Computed values

Compound, Space group, System, Method, Result
cubic hafnium dioxide, -, -, PBEsol, E − E(Pca21) 48.03 meV per atom
Sr2TiNbO6, "P4/mmm, No. 123", "(110) biaxial strain, ε = +0.8%", WC, computed energy gap 0.0 eV
magnesium dioxide, "I4_1/amd, No. 141", -, MACE-MPA-0 (machine-learned potential), E − E(Pa-3) 626.1 meV per atom
CsKMgTe2, "P-4m2, No. 115", -, PBE0@PBE, computed min. direct gap 3.064 eV